fluorite-type MgH2 / WC / D(E) averaged from about 0.2 eV below to about 0.2 eV above EF: 0.081 states/eV per atom / relative energy (rutile phase = 0): 82.50 meV per atom
trigonal C3 Ge1 Si2 in P3m1 / r2SCAN meta-GGA / D(E) averaged from about 0.2 eV below to about 0.2 eV above EF: 0.145 states/eV per atom